DFT results

1. clean Pd(111) surface, surface Pd atom (bonded to 9 Pd, and to C of the adsorbate; 0.1 Å above the adsorbate-free surface's top heavy atom) beside intact adsorbed acetylacetone (enol), coverage 0.95 per nm²: RPBE ΔSCF on r²SCAN+rVV10 geometries (remark: its lab check passed, but had no case like this) Pd 3d5/2 core-level binding energy relative to EF (calibrated against one experimental peak) 335.42 eV, EB(Pd 3d5/2) − EB(substrate Pd 3d5/2) 0.34 eV